Simulation summary

[PBEsol] Ba2F3Cl in R3m (remark: without LO-TO splitting): highest phonon wavenumber at q = 0 (without LO–TO splitting) = 299 cm^-1